Crystal  Space group  Theory  Calculated E_gap [eV]
TiPd2Te2  I-42d  PBEsol  0.27